Calculated properties

Within r2SCAN ΔSCF on r2SCAN+rVV10 geometries, a surface Al atom (bonded to 3 O, and to C and Co of the adsorbate; 0.5 Å above the adsorbate-free surface's top heavy atom) beside intact adsorbed dicobalt hexacarbonyl tert-butylacetylene on clean α-Al2O3(0001) slab (coverage 0.73 per nm²) (remark: its lab check passed, but had no case like this; a bond of the surface opens) is found to have an E_B(Al 2p3/2) − E_B(substrate Al 2p3/2) of 0.56 eV, an initial-state contribution to the Al 2p3/2 core-level shift relative to the substrate peak of 0.60 eV and a final-state term of ΔE_B(Al 2p3/2) relative to the substrate peak of -0.04 eV.